Calculations on monoclinic AgIn (space group C2/m) with DFT (PBEsol) (remark: without LO-TO splitting) yield a highest optical phonon frequency at Γ of 161 cm^-1.